First-principles data

PBEsol gives a neutral selenium antisite on the sulfur site in Y2SSe2 (space group P-6m2) (biaxial ε∥ = -1%, (0001) plane in the ordered lattice's basis, cell size 35 atoms, μi at pure-element values) an E_f of 0.9 eV.

r2SCAN predicts that a neutral H interstitial in Cr (space group Im-3m) (32-atom cell, from the pure elements) has an E_f of 0.6 eV.

SevenNet-l3i5 (machine-learned potential) predicts that a neutral Li interstitial in chalcopyrite MgSiAs2 (space group I-42d) (32-atom cell, from the pure elements) has an E_f of -0.4 eV.

PBE+D3(BJ) gives a neutral sulfur antisite on the tungsten site in ordered W0.5Mo0.5SSe (space group Cm) (36-atom simulation cell, with respect to the elemental phases) an E_f of 5.9 eV.

PBE gives a neutral antimony monovacancy (site 3 of 4) in Ga5InAs2Sb4 (space group P1) (24-atom simulation cell, with respect to the elemental phases) (remark: doubtful) an E_f of 1.8 eV.

PET-OMAD-S (machine-learned potential) predicts that a neutral gold antisite on the lithium site (next to 4 Ga and 4 Li) in Li2AuGa intermetallic (space group F-43m) (32-atom simulation cell, with respect to the elemental phases) has an E_f of 0.3 eV.

PET-OMat-S (machine-learned potential) gives a neutral antimony monovacancy in In3PAsSb (space group P3m1) (24-atom simulation cell, with respect to the elemental phases) an E_f of 1.6 eV.

PET-OMat-S (machine-learned potential) predicts that a neutral germanium monovacancy (site 2 of 3) in ordered Si0.25Ge0.75SSe (space group P1) (36-atom simulation cell, with respect to the elemental phases) has an E_f of 2.9 eV.

PBEsol gives a neutral lithium interstitial in ordered Ge1.5Si1.5N4 (space group P-6) (28-atom simulation cell, with respect to the elemental phases) (remark: doubtful: it includes the strain energy of another functional's geometry) an E_f of 1.1 eV.

PBE+D3(BJ) gives a neutral H interstitial in GeSiO4 (space group Pc) (24-atom cell, from the pure elements) (remark: doubtful: it includes the strain energy of another functional's geometry) an E_f of 1.4 eV.

PW91 gives a neutral zinc monovacancy (site 2 of 3) in ordered Mg0.4Zn0.6O (space group R3m) (30-atom simulation cell, with respect to the elemental phases) (remark: doubtful: it includes the strain energy of another functional's geometry) an E_f of 5.9 eV.

MACE-MPA-0 (machine-learned potential) predicts that a neutral germanium monovacancy (next to 4 Si) in ordered Sn0.5Ge0.25Si0.25 (space group P3m1) (32-atom simulation cell, with respect to the elemental phases) has an E_f of 1.3 eV.

SevenNet-l3i5 (machine-learned potential) gives a neutral zinc monovacancy (site 2 of 2) in 4H-zinc monosulfide (32-site supercell, μ_Zn at the Zn-rich limit) an E_f of 3.8 eV.

PET-OMat-S (machine-learned potential) predicts that a neutral As-on-Ga antisite in CuAu-ordered Ga2SbAs (space group P-4m2) (32-atom cell, from the pure elements) has an E_f of 1.4 eV.

LDA gives a neutral V-on-Mo antisite in VMoN2 (space group P-3m1) (36-atom cell, from the pure elements) (remark: doubtful: it includes the strain energy of another functional's geometry) an E_f of -1.1 eV.

WC gives a neutral oxygen monovacancy (site 2 of 2) in ordered InGa0.5Al0.5O3 (space group R3) (40-atom simulation cell, with respect to the elemental phases) (remark: doubtful: it includes the strain energy of another functional's geometry) an E_f of 4.6 eV.

PBE gives a neutral Li interstitial in LiSnCl3 (space group R3c) (30-atom cell, from the pure elements) (remark: doubtful) an E_f of -0.6 eV.

SevenNet-0 (machine-learned potential) gives a neutral O vacancy (6-fold site) in LaYAl2O6 (space group R32) (40-atom cell, from the pure elements) an E_f of 7.5 eV.

LDA predicts that a neutral sulfur antisite on the zinc site (site 3 of 6) in Zn6SSe5 (space group P1) (24-atom simulation cell, with respect to the elemental phases) (remark: doubtful: it includes the strain energy of another functional's geometry) has an E_f of 3.2 eV.

PBEsol predicts that a neutral hydrogen interstitial in ordered Ge0.8125Si0.1875 (space group Cm) (32-site supercell, μ_Ge at the Ge-rich limit) has an E_f of 1.0 eV.

PBEsol predicts that a neutral bismuth monovacancy in bismuth oxyselenide (space group I4/mmm) (25-atom simulation cell, with respect to the elemental phases) has an E_f of 4.5 eV.

MACE-MPA-0 (machine-learned potential) gives a neutral hafnium monovacancy in Hf2CO (space group R-3m) (28-atom simulation cell, with respect to the elemental phases) an E_f of 2.5 eV.

PBE predicts that a neutral aluminum monovacancy in barium aluminum tantalate (space group Fm-3m) (40-atom simulation cell, with respect to the elemental phases) (remark: doubtful: it includes the strain energy of another functional's geometry) has an E_f of 11.8 eV.

PET-OMat-S (machine-learned potential) predicts that a neutral cadmium monovacancy in ordered Cd0.5Zn0.5S0.5Se0.5 (space group R3m) (28-atom simulation cell, with respect to the elemental phases) has an E_f of 3.7 eV.